Calculated properties

Task: estimate the r²SCAN with HSE06 band edges result for W on Bi's site in Sr2Bi2O7 [Imma] (site 4d at 0.25 0.25 0.75, in equilibrium with the phases into which the crystal would decompose) (remark: further charges may be stable).
Answer: defect formation energy at mid-gap -0.45 eV

Q: What does r²SCAN with HSE06 band edges give for a magnesium atom occupying an indium lattice site in hexagonal Al1 In1 O3 [P6_3/mmc] (in the growth that favours it most) (remark: further charges may be stable)?
A: The defect formation energy at mid-gap is 0.94 eV.